Simulation summary

Task: estimate the Boltzmann equation in r2SCAN result for monoclinic Cr2NiS4 [C2/m] (remark: without scattering by spins).
Answer: ratio of κL in the most conductive direction to that in the least conductive at 300 K (Boltzmann transport, r²SCAN) 1.73, minimum over directions of the lattice thermal conductivity κl at 300 K from r2SCAN Boltzmann transport 4.59 W/mK and average lattice thermal conductivity at 300 K (r2SCAN) 6.35 W/mK

Task: estimate the HSE06, on the structure from r2SCAN+U result for cubic Cu3O12Sn4Sr [Im-3].
Answer: electronic contribution to the relative permittivity at the HSE06 level 4.28

Task: estimate the r2SCAN+U result for monoclinic Ag2Ca4O7 [P21/c].
Answer: shear modulus 45 GPa and elastic modulus (E) 117 GPa

Q: What does r2SCAN give for the (100) surface of CaTe3O8 [C2/c]?
A: The IP is 6.3 eV.